Calculated properties

CeCr₂CSi₂ (P4/mmm), neutral interstitial C (Cᵢ), simulation box of 24 atoms; r²SCAN; spin polarization near EF: 12.00 %; total magnetization of the cell: 11.03 μ_B; maximum local spin moment: 1.542 μ_B